ordered GeS$_{0.5}$Te$_{0.5}$ in #8
functional: PBE
cell parameter a: 7.532 Å
lattice parameter b: 4.034 Å
c-axis lattice parameter: 6.893 Å
calculated density: 5.103 g cm⁻³
average nearest-neighbor distance ⟨d$_{NN}$⟩: 2.598 Å
lattice angle β of the conventional cell: 108.6 degrees

MgIn3 in I4/mmm, Ga substituting for In (site 1 of 2), 1 in 27
functional: PBE
cell parameter a: 4.564 Å
c-axis lattice parameter: 9.670 Å
mean distance between the dopant and its 12 nearest neighbours: 3.237 Å
change in average atomic volume: -0.920 %

ordered Ge$_{0.25}$Si$_{0.75}$O$_2$ in #5
functional: PBEsol
cell parameter a: 7.115 Å
lattice parameter b: 7.110 Å
c-axis lattice parameter: 7.010 Å

DyNiSb in F-43m
functional: PBEsol
cell parameter a: 6.266 Å
calculated density: 9.258 g cm⁻³
average nearest-neighbor distance ⟨d$_{NN}$⟩: 2.713 Å
separation of the closest pair of atoms: 2.713 Å
lab value: a = 6.298 Å (MgAgAs type (half-Heusler))

SnSiTe, freestanding sheet
functional: PBEsol
cell parameter a: 3.695 Å
thickness between the outermost atoms: 7.808 Å

InGa3Al2N6 in P-4m2
functional: PBEsol
cell parameter a: 3.206 Å
c-axis lattice parameter: 13.62 Å

TaMoCN in P3m1
functional: r2SCAN
cell parameter a: 2.925 Å
c-axis lattice parameter: 17.32 Å

NiAsSe in #198, phosphorus-for-arsenic substitution (P$_{As}$), substitution level 1/8
functional: PBE
cell parameter a: 5.861 Å
mean distance between the dopant and its 4 nearest neighbours: 2.344 Å
change in average atomic volume: -0.937 %

ordered Cd$_{0.5}$Zn$_{0.5}$S in #115, gold-for-cadmium substitution (Au$_{Cd}$), substitution level 1/8
functional: r2SCAN
cell parameter a: 3.927 Å
c-axis lattice parameter: 5.738 Å
change in average atomic volume: -0.882 %

α-Sn in Fd-3m, P substituting for Sn, 1 in 32
functional: r2SCAN
cell parameter a: 6.546 Å
mean distance between the dopant and its 4 nearest neighbours: 2.673 Å
change in average atomic volume: -0.982 %

FeSi in #194
functional: PBE
cell parameter a: 2.753 Å
c-axis lattice parameter: 7.035 Å
calculated density: 6.036 g cm⁻³
average nearest-neighbor distance ⟨d$_{NN}$⟩: 2.371 Å
separation of the closest pair of atoms: 2.371 Å
lab value: FeSi (P213): density 6.16 g/cm³ (X-ray)

HfWN$_2$ in #187
functional: PBEsol
cell parameter a: 2.918 Å
c-axis lattice parameter: 5.849 Å
calculated density: 15.02 g cm⁻³
average nearest-neighbor distance ⟨d$_{NN}$⟩: 2.189 Å
separation of the closest pair of atoms: 2.145 Å

Zr$_2$TiN$_3$ in #10
functional: r2SCAN
cell parameter a: 5.502 Å
lattice parameter b: 3.172 Å
c-axis lattice parameter: 7.779 Å
lattice angle β of the conventional cell: 90.06 degrees

zincblende GaN
functional: PBEsol
cell parameter a: 4.498 Å
calculated density: 6.111 g cm⁻³
average nearest-neighbor distance ⟨d$_{NN}$⟩: 1.948 Å
separation of the closest pair of atoms: 1.948 Å
lab value: a = 4.5 Å (zincblende, 298 K), density 6.095 g/cm³ (zincblende)

InAlPAs in #160, zinc-for-aluminum substitution (Zn$_{Al}$), substitution level 1/7
functional: r2SCAN
cell parameter a: 4.085 Å
c-axis lattice parameter: 20.09 Å
mean distance between the dopant and its 4 nearest neighbours: 2.450 Å
change in average atomic volume: -0.151 %

LaFeNi$_4$ in #187, cobalt-for-nickel substitution (Co$_{Ni}$) (6-fold site), Co doping level: 8.33%
functional: PBEsol
cell parameter a: 4.950 Å
c-axis lattice parameter: 3.926 Å
mean distance between the dopant and its 6 nearest neighbours: 2.429 Å
change in average atomic volume: -0.018 %

SiC2 in P-3m1
functional: PBEsol
cell parameter a: 2.914 Å
c-axis lattice parameter: 7.423 Å
calculated density: 3.170 g cm⁻³
average nearest-neighbor distance ⟨d$_{NN}$⟩: 1.631 Å
separation of the closest pair of atoms: 1.531 Å

FeNi$_6$Sb in #123
functional: PBEsol
cell parameter a: 3.608 Å
c-axis lattice parameter: 7.098 Å

8H-SiC, phosphorus-for-silicon substitution (P$_{Si}$) (site 3 of 4), P doping level: 12.5%
functional: PBE
cell parameter a: 3.096 Å
c-axis lattice parameter: 20.03 Å
mean distance between the dopant and its 4 nearest neighbours: 1.852 Å
change in average atomic volume: -0.969 %

HfPdSi, film, in (001) orientation,, thickness ≈ 11 Å
functional: PBEsol
cell parameter a: 3.864 Å
lattice parameter b: 6.540 Å
average nearest-neighbor distance ⟨d$_{NN}$⟩: 2.548 Å
thickness between the outermost atoms: 9.841 Å

GaAlAsSb in Pmm2, Hg substituting for Ga, 1 in 8
functional: PBEsol
cell parameter a: 4.165 Å
lattice parameter b: 4.174 Å
c-axis lattice parameter: 5.986 Å
mean distance between the dopant and its 4 nearest neighbours: 2.679 Å
change in average atomic volume: 0.832 %

Ga2SbBi in R3m
functional: PBE
cell parameter a: 4.475 Å
c-axis lattice parameter: 21.95 Å
calculated density: 6.151 g cm⁻³
average nearest-neighbor distance ⟨d$_{NN}$⟩: 2.719 Å
separation of the closest pair of atoms: 2.696 Å

orthorhombic SiSe2 in Ibam, Al substituting for Si, under +1% of biaxial strain in the (100) plane, 12.5% Al
functional: rev-vdW-DF2
cell parameter a: 5.827 Å
lattice parameter b: 9.511 Å
c-axis lattice parameter: 5.953 Å
mean distance between the dopant and its 4 nearest neighbours: 2.412 Å
change in average atomic volume: -1.914 %

ZnFeTe$_2$ in #164
functional: PBEsol
cell parameter a: 4.164 Å
c-axis lattice parameter: 5.126 Å
calculated density: 8.122 g cm⁻³
average nearest-neighbor distance ⟨d$_{NN}$⟩: 2.598 Å
separation of the closest pair of atoms: 2.563 Å